Simulation summary

At the RPBE//rev-vdW-DF2 level, Al(CH<sub>3</sub>)<sub>3</sub>Cl* → Al(CH<sub>3</sub>)<sub>2</sub>Cl* + CH<sub>3</sub>* on Ru(0001) (remark: a bond is so stretched that an adsorbate may be little more than its pieces; the path may not begin at the reactant's pose; only an estimate, as no saddle converged; further bonds break past the saddle) shows an activation barrier from the adsorbed reactant of 1.13 eV.
According to harmonic transition-state theory on rev-vdW-DF2, the reaction CH3NH2* → CH3NH* + H* on Si-terminated MnP-type RhSi(011) (axes b < a < c) (remark: this method missed its lab check on barriers) has a log10 of the forward rate constant in s⁻¹ (200 °C) of 6.2, a log10 of the forward rate constant in s⁻¹ (300 °C) of 7.4, a log10 of the forward rate constant in s⁻¹ (400 °C) of 8.3, a log10 of the backward rate constant in s⁻¹ (300 °C, per site at unit coverages) of 6.6 and a log10 of the reaction probability per collision from the gas (300 °C) of 0.0.
According to RPBE//r²SCAN+rVV10, the reaction Al* + 3 F* + HBr(g) → Al vacancy + AlF2Br(g) + HF(g) at a top Al atom (originally bonded to 2 O and 2 F) on amorphous Al2O3 with 7.2 F per nm² (1.11 nm² cell) (remark: r2SCAN+rVV10 missed its lab check on which materials etch; one patch of a glass that a learned potential made; the surface is metastable, as it has a lower form) has an overall reaction energy per atom removed of 1.94 eV.
At the hybrid DFT (HSE06) level, Cl substituting for P in cubic boron monophosphide shows a transition level above valence band (+2/+1) of 0.75 eV, a transition level below conduction band (+2/+1) of 1.21 eV, a transition level above valence band (+1/0) of 1.38 eV and a transition level below conduction band (+1/0) of 0.58 eV.
According to B3LYP-D4/C-PCM, the first transition state in the aqueous oxidation of the Ge-Si bond of Ge(OSiH3)3-SiH3 (a cluster model of SiGe under its native oxide) by HO2⁻ (3 further explicit waters, etchant at 1 mol/L, multistep oxidation; at this point: Ge-O forms) (remark: the vibrations don't confirm a saddle) has a Ge-Si distance (bond to the leaving group) of 2.390 Å, a magnitude of the imaginary frequency of 23 cm-1, a Ge-O distance (forming bond) of 3.274 Å and an angle between the forming bond and the bond to the leaving group of 74 degrees.
According to r²SCAN-D4//ωB97X-D3(BJ), the gas-phase dissociative ionization e⁻ + Ir(OMe)2 → Ir(OMe)⁺ + OCH3 + 2 e⁻ (remark: not checked against measurements; a ground state's spin is unsure) has a thermochemical threshold energy at 0 K of 11.83 eV.
At the LAK ΔSCF on r²SCAN geometries level, an O atom (neighbours In at 2.10 Å (which has 5 O), In at 2.11 Å (5 O), In at 2.14 Å (4 O); 2.19 Å from the defect) at an O vacancy holding one H (charge -1; as H on metal; the missing O was bonded to 3 In; nearest metals In at 2.0 Å, In at 2.2 Å, In at 2.3 Å, Ga at 3.2 Å and Zn at 3.6 Å) in amorphous InGaZnO4 of low density (4.75 g/cm³) (remark: not checked against measurements; a learned potential made the glass; it may ionize in a larger cell; metals trap two of the electrons, and in HSE06 such forms are almost never as stable as charge +1; without the cell's charged background, about 0.2 eV higher per unit of positive charge) shows a core-level O 1s binding-energy shift (relative to its element's mean in the defect-free film) of -1.28 eV.
At the transition-state theory on optB88-vdW//r²SCAN+rVV10 level, the reaction OH* + AcOH → OAc* + H2O (AcOH = acetic acid) on amorphous TiO<sub>2</sub> with 4.1 OH/nm² (1.46 nm² supercell, gas pressure 10 Pa) (remark: r2SCAN+rVV10 missed its lab check on sticking probabilities; one patch of a glass that a learned potential made) shows a Arrhenius activation energy of the reaction from the adsorbed state (250 °C) of 0.17 eV, a log10 of the rate constant of the reaction from the adsorbed state in s⁻¹ (250 °C) of 11.1, a log10 of the reverse rate constant in s⁻¹ (250 °C) of 12.7 and a log10 of the reaction probability per collision (250 °C) of 0.0.
According to hybrid DFT (HSE06), a Pd–H defect pair (Pd<sub>Si</sub>–H<sub>i</sub>) in diamond cubic elemental silicon in Fd-3m (total magnetic moment 1 μB for q = 0 and 0 μB for q = -1) (remark: the spin is unsure) has a mass-weighted displacement ΔQ between the charge states (0/-1) of 2.90 amu^½ Å and a largest displacement of an atom between the charge states (0/-1) of 0.69 Å.
At the r²SCAN+rVV10//rev-vdW-DF2 level, the reaction Rh(Me-amd)(CO)2* → Rh(Me-amd)(CO)* + CO* on Al/Rh-terminated RhAl(110) (Me-amd: N,N'-dimethylacetamidinate) (remark: the same calculation in rev-vdW-DF2 missed its lab check) shows an activation barrier from the adsorbed reactant of 0.53 eV and an energy of the transition state relative to the gas-phase reactant of -2.89 eV.
At the ωB97X-D3(BJ) level, the transition state of the gas-phase protolysis Al(CH3)3 + N2H4 → Al(NH2NH)(CH3)2 + CH4 (singlet path) shows a magnitude of the imaginary frequency of 1479 cm-1, a Al-H distance (additional bond between the two reactants) of 1.79 Å, a Al-H Mayer bond order (additional bond between the two reactants) of 0.17 and a total Hirshfeld charge on the first reactant's atoms of -0.02 e.
According to scalar-relativistic Hartree-Fock, the isolated neutral S–Sn diatomic system (zero of energy at infinitely separated atoms, lowest electronic state obtained) (remark: not checked against measurements) has an interaction energy (2 Å apart) of -1.975 eV.
According to DFT-LDA, rutile TiO2 with 2 Al for Ti and 1 O vacancy in 8 formula units (lowest arrangement found, (101) film clamped to the lattice of MoO2, space group P1, the ideal rutile cell's axes) (remark: not checked against measurements; the cell is polar, so this may be a frozen ferroelectric's response; undoped rutile TiO2 comes out much too soft; includes local shifts around the defects) has an ionic polarization from formal charges of 19.5 μC/cm².
According to ωB97M-V/SMD//B3LYP-D4, the aqueous cleavage of the B-N bond of B(OH)2-NHB(NH2)2 (a cluster model of boron nitride) by water (helped by H3PO4) (3 further explicit waters, etchant at 1 mol/L, associative path) (remark: this method missed its lab check) has a Gibbs energy barrier at 25 °C (largest rise from the reactants or any minimum reached first) of 45.0 kJ/mol, a log10 of the Eyring rate per bond in s⁻¹ (25 °C, 1 mol/L of etchant) of 4.9 and a log10 of the second-order Eyring rate constant per bond in L mol⁻¹ s⁻¹ (25 °C, dilute limit) of 5.8.
At the r²SCAN+rVV10 level, the ligand transfer F* + Ga(CH3)3 → CH3* + GaF(CH3)2, which hands CH3 to a top Si atom (originally bonded to 3 O and 1 F) on α-cristobalite SiO2(101) with 4.9 F per nm² (1.63 nm² cell) shows a length of the new C-Si bond in the product of 1.83 Å.
At the ωB97X-D3(BJ) level, gaseous RhHClI(PF3)2 shows a dipole moment of 4.60 D.
According to DFT (r2SCAN), the I<sub>2</sub> stacking fault on (0001) in zinc monoxide in P6<sub>3</sub>mc (10×10²⁰ h⁺/cm³ in the valence band) has an expansion normal to the fault of 0.023 Å.
At the harmonic transition-state theory on optB88-vdW//rev-vdW-DF2 level, the reaction of adsorbed TiBr<sub>4</sub> with adsorbed AlI<sub>3</sub> to give adsorbed AlBrI<sub>3</sub> and adsorbed TiBr<sub>3</sub> on Al-terminated γ-TiAl(110) (remark: the same calculation in rev-vdW-DF2 missed its lab check on barriers; no saddle, as the path falls straight to the products; a reactant or product has no intact minimum) shows a log10 of the backward rate constant in s⁻¹ (300 °C, per site at unit coverages) of 5.7.
According to ωB97M-V//ωB97X-D3(BJ), the gas-phase dissociation Hf(NMe2)2(OH)2⁺ → Hf(NMe2)2(OH)⁺ + OH (remark: not checked against measurements) has a dissociation energy at 0 K of 4.18 eV.
At the r²SCAN+rVV10 level, the ligand transfer F* + HCl → Cl* + HF, which hands Cl to the added Al atom (originally bonded to 5 F) on α-AlF<sub>3</sub>(01-12) + 1 AlF<sub>3</sub> (cell area 1.92 nm²) shows a Bader charge of the reacting Al atom at the transition state of 2.63 e, a Bader charge of the reacting F atom at the transition state of -0.78 e, a Bader charge of the reacting H atom at the transition state of 0.58 e and a Bader charge of the reacting Cl atom at the transition state of -0.63 e.
At the DFT (PBEsol) level, off-center O_Ni in Ni<sub>5</sub>Al<sub>3</sub> in Cmmm (Ni(4h), setting with a < b) (remark: not checked against measurements) shows a formation energy relative to that of O's most stable site (extreme Ni-rich limit, where a native defect costs no energy) of 0.00 eV, a formation energy relative to that of O's most stable site (extreme Al-rich limit, where a native defect costs no energy) of 0.00 eV and a formation energy relative to that of O's most stable site (chemical potentials midway between their two extremes) of 0.00 eV.
According to r²SCAN ΔSCF, an O atom (neighbours Zn at 1.99 Å (which has 4 O), In at 2.07 Å (5 O), In at 2.24 Å (6 O); 2.63 Å from the defect) at interstitial H (charge -1; as H on metal; nearest metals In at 1.7 Å, In at 2.1 Å, Zn at 2.5 Å, In at 3.2 Å and In at 3.4 Å) in amorphous In-Ga-Zn-O (In:Ga:Zn = 2:1:1) (remark: not checked against measurements; a learned potential made the glass; usually not the lowest form at this charge; includes a lasting rearrangement of the glass; without the cell's charged background, about 0.2 eV higher per unit of positive charge) has a core-level O 1s binding-energy shift (relative to its element's mean in the defect-free film) of -0.93 eV.
According to LC-ωPBE, a dangling bond on an N atom bonded to three Ga, near the HfO<sub>2</sub>–GaN(0001) interface (1.1 Å into the GaN from interface 2, the N face, (000-1), of GaN against HfO2, total charge 0, reaction: N• + H2 → N-H + H) (remark: one path at one site in one model; the released atom ends up bonded, not free; may include a change elsewhere in the stack; not checked against measurements) has a reverse barrier of 1.44 eV.
According to r²SCAN on HSE06 geometries, O on C's site next to O on C's site in 4H-SiC in P63mc (4H polytype, charge +1, spin 1/2, on the hexagonal site of C and the hexagonal site of C, about C1 symmetry, nucleus: Si with 3 C at 1.87 to 1.88 Å, with the most spin) (remark: this charge is never the stable one) has a net spin on the atom (in its Voronoi cell) of 0.387 electrons.
According to RPBE//rev-vdW-DF2, N(CH<sub>3</sub>)<sub>2</sub>(a) + N<sub>2</sub>H<sub>4</sub>(a) → HN(CH<sub>3</sub>)<sub>2</sub>(a) + NH<sub>2</sub>NH(a) on a W(110) surface has an activation barrier from the separately adsorbed reactants of 0.53 eV.
At the LAK on r²SCAN geometries level, an O atom (neighbours Zn at 1.89 Å (which has 3 O), Zn at 1.99 Å (4 O), In at 2.22 Å (4 O), In at 2.35 Å (6 O); 2.11 Å from the defect) at an O vacancy holding one H (charge 0; as H on metal; the missing O was bonded to 2 In and 2 Zn; nearest metals In at 1.9 Å, In at 2.2 Å, Zn at 2.3 Å, Zn at 2.5 Å and In at 3.5 Å) in amorphous In-Ga-Zn-O (In:Ga:Zn = 1:1:4) (remark: not checked against measurements; a learned potential made the glass; it may ionize in a larger cell; this form is never the stable one in HSE06) shows an isotropic ¹⁷O hyperfine coupling of -44.4 MHz, a principal ¹⁷O hyperfine value (smallest in size) of -32.3 MHz, a principal ¹⁷O hyperfine value (middle in size) of -32.7 MHz and a principal ¹⁷O hyperfine value (largest in size) of -68.1 MHz.
According to scalar-relativistic CCSD(T), an isolated pair of neutral Si and La atoms (lowest electronic state found, relative to the separate atoms) (remark: not checked against measurements; less sure, as one determinant describes the pair poorly) has an interaction energy (1.5 Å apart) of 20.55 eV, an interaction energy (1.6 Å apart) of 12.81 eV and an interaction energy (1.8 Å apart) of 3.947 eV.
According to r²SCAN+rVV10, the reaction Si-O + HCl → Si-Cl + H-O of one molecule with one Si-O bond in H-free amorphous silicon oxycarbide with 9 at.% C (Si<sub>42</sub>C<sub>10</sub>O<sub>64</sub> model) (attack on Si bonded to 4 O, cleaving one typical 1.63 Å bond to O that bridges 2 Si at 134°) (remark: barely checked against measurements; the glass is a bond-switching model; probably about 0.2 eV too low, to judge by coupled cluster on molecules; the attacked bond doesn't fully break) has a transition-state energy (relative to the free gas and the empty glass) of 1.62 eV and an activation barrier (from the molecule's lowest state beside the bond) of 0.70 eV.
At the r²SCAN+rVV10 level, the reaction Cl(g) → Cl(surface) on AlN(10-10) slab, initially bare, with Cl surface coverage of 4.3 atoms per square nanometre (cell area 0.93 nm²) (remark: not checked against measurements; a rebuilt layer, which a real surface needn't reach) shows a mean reaction energy (from zero up to this coverage) of -3.43 eV.
According to transition-state theory on ωB97M-V//r²SCAN+rVV10, a full inhibitor layer of pyridine (bound by pyridine → pyridine*) on amorphous HfO<sub>2</sub> with 6.7 OH/nm² (in-plane cell area 1.19 nm², areal density of 1.7 molecules/nm²) (remark: r2SCAN+rVV10 missed its lab check on layers' densities and losses; one more molecule would fit; one patch of a glass that a learned potential made; this layer may not form) has a log10 of the rate constant of molecular desorption in s⁻¹ (150 °C) of 7.5, a log10 of the rate constant of molecular desorption in s⁻¹ (250 °C) of 9.4, a log10 of the rate constant of molecular desorption in s⁻¹ (350 °C) of 10.6 and a log10 of the rate constant of molecular desorption in s⁻¹ (450 °C) of 11.4.
According to CCSD(T)//ωB97X-D3(BJ), the gas-phase dissociative ionization e⁻ + P(iPr)Cl2 → P(iPr)Cl + Cl⁺ + 2 e⁻ (remark: not checked against measurements) has a thermochemical threshold energy at 0 K of 16.34 eV.
At the ωB97M-V//ωB97X-D3(BJ) level, the gas-phase dissociative electron attachment e⁻ + Ta(OMe)4 → Ta(OMe)3⁻ + OCH3 (remark: not checked against measurements) shows a thermochemical threshold energy at 0 K of 4.15 eV.